| formula | symmetry | case | functional | ⁶⁹Ga quadrupolar coupling constant C$_Q$ [MHz] | asymmetry parameter of the electric-field-gradient (EFG) tensor | net unpaired spin inside the atomic Voronoi polyhedron [electrons] | integrated p spin density inside the atomic PAW sphere [electrons] |
|---|---|---|---|---|---|---|---|
| wurtzite GaN | P63mc | Os on Ga's site, charge +2, spin 1/2, about Cs symmetry, nucleus: Ga with 4 N at 1.92 to 2.01 Å, 3.19 Å from the atom with the most spin | DFT-HSE06 | 22.0 | 0.40 | -0.001 | -0.001 |